hybrid DFT (HSE06) run on CsRbTeF6 [P3, trigonal], biaxial ε∥ = +0.5%, (0001) plane finished: theoretical band gap = 6.3 eV
PBEsol+D3 run on Al3As2Sb [P3m1, trigonal] finished: elastic constant C13 = 35.96 GPa, elastic constant C33 = 130.9 GPa, elastic constant C44 = 31.03 GPa, Poisson's ratio (Hill average) = 0.274, Vickers hardness (empirical estimate) = 5.319 GPa, longitudinal speed of sound in a polycrystal = 5.383 km/s
DFT-PBEsol run on Mg3Ca [Pm-3m, cubic] finished: volume = 26 Å³/atom
r²SCAN-L run on Ti3Mo2 [R-3m] finished: volume = 16 Å³/atom
hybrid DFT (HSE06) run on ScMoN3 [Ama2, orthorhombic] finished: theoretical smallest direct gap = 2.295 eV
hybrid DFT (HSE06) run on In4AsPSb2 [I-4, tetragonal], +2% axial strain in the [001] direction finished: theoretical band gap = 0.5 eV
PBEsol+U run on Sc2HfO [P63/mmc, hexagonal] finished: theoretical band gap = 0.0 eV
PET-OMAD-S (machine-learned potential) run on MoPbO4 [P213, cubic] finished: highest zone-centre vibration of the computed cell = 905.1 cm⁻¹
WC run on WPd3 [Fmmm, orthorhombic] finished: density of states within about 0.4 eV of the Fermi level = 0.656 states/eV per atom
mTASK run on CsLiHgS2 [I-4m2, tetragonal] finished: hole mass (harmonic mean over directions) = 1.201 m_e
DFT-PBEsol run on Ir2Au [I4/mmm, tetragonal] finished: lowest optical phonon at the zone centre (negative if imaginary) = 82.15 cm⁻¹, resistivity from phonons at 300 K (in the basal plane) = 13.54 μΩ cm, resistivity from phonons at 300 K (along c) = 12.95 μΩ cm, electron-phonon coupling constant λ = 0.442, electrons' mean free path at 300 K = 6.271 nm
r²SCAN+D3(BJ) run on La2Te3 [R-3c, rhombohedral] finished: mean electron mass = 0.96 m_e
PET-OMat-S (machine-learned potential) run on SnGe2Si7 [R3m] finished: energy of formation = 0.1 eV/atom
DFT-PBEsol run on Na3SeO4H [P-43m, cubic] finished: energy of formation = -1.1 eV/atom
TPSS run on B2 FeSi, biaxial ε∥ = +2%, (110) plane finished: energy relative to the unstrained cell = 10.75 meV/atom, mean in-plane stress, positive in tension = 8.203 GPa
DFT-PBEsol run on Ca2CuNi2 [Immm, orthorhombic] finished: density of states within about 0.2 eV of the Fermi level = 0.499 states/eV per atom, shear modulus (Hill average) = 34.15 GPa, Young's modulus (Hill average) = 88.50 GPa, Drude plasma energy (mean over directions) = 3.874 eV, resistivity times mean free path, ρλ (mean over directions) = 15.81 10⁻¹⁶ Ω m², Poisson's ratio (Hill average) = 0.295
PET-MAD-S 1.6 (machine-learned potential) run on SnGe5N8 [F-43m, cubic] finished: volume = 10 Å³/atom
SevenNet-l3i5 (machine-learned potential) run on Mg2ZnCdTi2O8 [Imm2, orthorhombic] finished: lowest optical phonon at the zone centre (negative if imaginary) = -98.13 cm⁻¹
DFT (LDA) run on RuZr [R-3m, rhombohedral] finished: density of states within about 0.4 eV of the Fermi level = 0.375 states/eV per atom
hybrid DFT (HSE06) run on Na6Al2As3P [Cm] (remark: doubtful: it includes the strain energy of another functional's geometry) finished: energy of mixing from Na3AlAs2 and Na3AlP2 in the Ibam structure = 0.852 meV/atom
MACE-MPA-0 (machine-learned potential) run on Nb5Ni [Cmmm, orthorhombic] (remark: without LO-TO splitting) finished: top optical phonon = 207 cm-1
N12 run on CsRb2KH4 [P4/mmm, tetragonal], biaxial ε∥ = -1.5%, (001) plane (remark: without LO-TO splitting) finished: top optical phonon = 728 cm-1
r²SCAN+rVV10 run on beta-KrF2 [P42/mnm, tetragonal], external pressure of 1 GPa finished: lowest optical phonon at the zone centre (negative if imaginary) = 35.78 cm⁻¹
DFT-PBEsol run on SrCaAu2Ga2 [P-3m1, trigonal], -0.75% axial strain in the [1-100] direction finished: density of states within about 0.2 eV of the Fermi level = 0.544 states/eV per atom, energy relative to the unstrained cell = 0.528 meV/atom, uniaxial stress, positive in tension = -0.831 GPa